PBE0@PBE predicts that the (001) surface plane of hafnium tin oxide HfSnO4 [No. 14] (5.3 Å film) has an electron affinity of 3.52 eV.

SCAN predicts that the (010) surface plane of rubidium gold iodide RbAuI3 [No. 12] (11.8 Å film) has an electron affinity of 5.04 eV.

PBE gives the (010) surface of chalcostibite CuSbS2 [Pnma] (7.7 Å film) an electron affinity of 4.32 eV. Experiment gives CuSbS2 (Pnma) an electron affinity of 3.43 eV (XPS).

PBE predicts that the (100) barium tritelluride surface [No. 113] (11.9 Å film) has an electron affinity of 3.26 eV.